DFT results

formula; case; method; remark; d33,f along the film normal [pm/V]
Ga-doped wurtzite Al0.75Sc0.25N with Ga on 16.7% of cation sites; (0001) film, biaxial strain ε = -1%, one Al28Sc12Ga8N48 quasirandom cell, no domain walls; DFT (PBEsol); the same calculation in r2SCAN+rVV10 missed its lab check; 6.74